MnSr$_{2}$O$_{3}$F (P4/nmm) / MACE-MPA-0 (machine-learned potential) (remark: not the ground state) / elastic constant C44: 33.65 GPa / Poisson's ratio (Hill average): 0.303 / longitudinal speed of sound in a polycrystal: 5.522 km/s / transverse speed of sound in a polycrystal: 2.933 km/s / elastic Debye temperature: 399.9 K
ZrSc$_{2}$O (P6$_{3}$/mmc) / SevenNet-l3i5 (machine-learned potential) (remark: doubtful: it relaxed to a cell whose proportions differ from the given one's by over 8%) / elastic constant C44: 27.41 GPa / Poisson's ratio (Hill average): 0.333 / longitudinal speed of sound in a polycrystal: 5.305 km/s / transverse speed of sound in a polycrystal: 2.654 km/s / elastic Debye temperature: 351.8 K
GaZnPdRh (P4mm) / SevenNet-l3i5 (machine-learned potential) / elastic constant C44: 39.30 GPa / Poisson's ratio (Hill average): 0.444
Ni$_{2}$CoWSi$_{5}$ (P3m1) / MACE-MPA-0 (machine-learned potential) / elastic constant C44: 72.30 GPa / Poisson's ratio (Hill average): 0.358 / longitudinal speed of sound in a polycrystal: 6.002 km/s / transverse speed of sound in a polycrystal: 2.821 km/s / elastic Debye temperature: 396.1 K
ordered Sr$_{0.5}$Ca$_{2.5}$Mg$_{2}$ (P4/mmm) / SevenNet-l3i5 (machine-learned potential) / elastic constant C44: 13.68 GPa / Poisson's ratio (Hill average): 0.317 / longitudinal speed of sound in a polycrystal: 4.168 km/s / transverse speed of sound in a polycrystal: 2.157 km/s / elastic Debye temperature: 220.6 K
Fe2CoNi4 (I4/mmm) / MACE-MPA-0 (machine-learned potential) / elastic constant C44: 118.8 GPa / Poisson's ratio (Hill average): 0.325 / longitudinal speed of sound in a polycrystal: 5.665 km/s / transverse speed of sound in a polycrystal: 2.882 km/s / elastic Debye temperature: 428.9 K
Y3PSb2 (Fmmm) / CHGNet 0.3.0 (machine-learned potential) / elastic constant C44: 0.79 GPa / Poisson's ratio (Hill average): 0.432 / longitudinal speed of sound in a polycrystal: 3.350 km/s / transverse speed of sound in a polycrystal: 1.155 km/s / elastic Debye temperature: 129.2 K
RuNbGe (P$\bar{6}$m2) / PET-MAD-S 1.6 (machine-learned potential) / elastic constant C44: 45.37 GPa / Poisson's ratio (Hill average): 0.352 / longitudinal speed of sound in a polycrystal: 5.342 km/s / transverse speed of sound in a polycrystal: 2.552 km/s / elastic Debye temperature: 343.1 K